With r2SCAN with spin-orbit coupling, we obtain for LaCoAl4 in Pmma an inversion energy by r2SCAN (negative if inverted) of -2.96 eV.
With r2SCAN with spin-orbit coupling, we obtain for orthorhombic BaZn2As2 an inversion energy by r2SCAN (negative if inverted) of 1.12 eV.
Calculations on Ta3AlC2 in P63/mmc with r2SCAN with spin-orbit coupling yield an inversion energy by r2SCAN (negative if inverted) of -3.45 eV.
With r2SCAN with spin-orbit coupling, we obtain for CsCdAs in P4/nmm an inversion energy by r2SCAN (negative if inverted) of 0.65 eV.
Calculations on TlPbSe2 in Cmcm with r2SCAN with spin-orbit coupling yield an inversion energy by r2SCAN (negative if inverted) of 0.51 eV.